Computed values

crystal, space group, theory, excess enthalpy over a mechanical mixture of I-4 In4NPAs2 and I-4 In4NPSb2 [meV per atom]
In4NPSbAs, No. 82, HSE, -3.009